DFT results

a free-standing (210) film of 12 cation layers cut from antipolar orthorhombic (Pbca) HfO2, indexed on a 10.0 × 5.2 × 5.0 Å cell, bare | r²SCAN on r²SCAN+rVV10 geometries (remark: not checked against measurements) | surface energy (mean of both faces): 1.80 J/m² | energy relative to the bulk monoclinic (P21/c) phase: 385.8 meV per cation | energy of the crystal that it was cut from relative to the bulk monoclinic (P21/c) phase: 44.1 meV per cation | magnitude of the difference between its faces' vacuum levels: 0.00 eV
slab model of the monoclinic Hf₀.₅Zr₀.₅O₂ (010) surface (P21/c, free-standing, 6 cation layers), Hf/Zr alternating plane by plane, after adsorption of 1 HCl per side per 27 Å² cell | r²SCAN on r²SCAN+rVV10 geometries (remark: not checked against measurements) | surface energy (mean of both faces, relative to the crystal and free HCl at 0 K): 0.79 J/m² | energy relative to the bulk monoclinic (P21/c) phase and free HCl at 0 K: 217.0 meV per cation | energy change from the bare film (per HCl taken up, negative if favorable): -1.126 eV
free-standing ZrO₂ slab (parent phase: non-polar orthorhombic Pbcn, orientation: (100), cation layers: 6), Miller indices referred to a 5.0 × 5.6 × 5.2 Å cell, 1 H₂O adsorbed per 29 Å² surface cell on each side | PBEsol on r²SCAN+rVV10 geometries (remark: the same calculation in r2SCAN+rVV10 missed its lab check; the Pbcn crystal isn't quite a minimum) | surface energy (mean of both faces, relative to the crystal and free H2O at 0 K): 0.75 J/m² | energy change from the bare film (per H2O taken up, negative if favorable): -2.118 eV